Computed values

Formula  System  Functional  Minimum bond distance r_min(Mo–Mo) [Å]  max. Mo-Mo bond distance [Å]  Surface–adsorbate Mo–O bond length [Å]
pristine molybdenum (110) substrate  surface Mo atom (bonded to 10 Mo, and to O of the adsorbate; level with the adsorbate-free surface's top heavy atom; one of 3 alike) beside intact adsorbed CF3COOH, coverage 0.89 per nm²  r2SCAN+rVV10  2.67  3.28  2.15